## orthorhombic NiIrY2 [Amm2]
DFT (r2SCAN) results
ΔEf: -0.66 eV/atom

## monoclinic Sn4La4Zn3Mg [C2/m]
r²SCAN+SOC results
ΔEf: -0.60 eV/atom

## cubic W7Ta [Pm-3]
SevenNet-0 (machine-learned potential) results
ΔEf: -0.13 eV/atom

## triclinic Al4Mo2NbTi3 [P1]
DFT (r2SCAN) results
ΔEf: -0.31 eV/atom

## Cu2Co2Cl6IBr [P1]
DFT-LDA results
remark: doubtful: it includes the strain energy of another functional's geometry
ΔEf: -0.59 eV/atom

## orthorhombic In2Y3Sr [Pmc21]
DFT (r2SCAN) results
remark: doubtful: it includes the strain energy of another functional's geometry
ΔEf: -0.44 eV/atom

## monoclinic KAuI4 (potassium tetraiodoaurate(III)) [P21/c]
PET-OMAD-S (machine-learned potential) results
ΔEf: -0.68 eV/atom

## Sc3NiGa3Ge2 [P-62m]
DFT-LDA results
remark: doubtful: it includes the strain energy of another functional's geometry
ΔEf: -0.75 eV/atom

## orthorhombic SnNiPt5Pd [Pmmm]
SOGGA results
ΔEf: -0.21 eV/atom

## rhombohedral HfSn2SiO6 [R3]
DFT (r2SCAN) results
remark: doubtful: it includes the strain energy of another functional's geometry
ΔEf: -2.52 eV/atom

## Ge2SeTe [P21/m], sheet, 1 layer
optPBE-vdW results
remark: doubtful: it includes the strain energy of another functional's geometry
ΔEf: -0.09 eV/atom

## tetragonal PtZr4Si [P4/mcc]
r²SCAN+SOC results
ΔEf: -0.81 eV/atom